First-principles data

Ta2AsP (Imm2), (010) surface, 6.8 Å film by DFT-PBEsol → vacuum work function 4.6 eV